1. rhombohedral Ti7Co6Sn7 in R3: r2SCAN bulk modulus B 117 GPa
2. hexagonal CaSc3Mg2 in P-6m2: r²SCAN+rVV10 magnetic moment per atom 0.00 μB per atom
3. (013)-oriented chalcostibite CuSbS2 surface: r²SCAN+D4 surface energy σ 0.43 J m⁻²
4. Lu2AgZn in Fm-3m: r2SCAN enthalpy of formation -0.34 eV atom⁻¹
5. (10-11)-oriented rhombohedral Li6Ga5N7 surface in R3m: r2SCAN (remark: may be polar) surface energy σ 1.29 J m⁻²
6. (110)-oriented tetragonal Hf3Zr3Os4Hg3 surface in I4mm, slab: large: RPBE H adsorption energy (RPBE) -0.85 eV
7. tetragonal Pd4Sb in I4/m: r2SCAN calculated Eg 0.00 eV
8. Zr7N8 in P-1: r2SCAN enthalpy of formation -1.89 eV atom⁻¹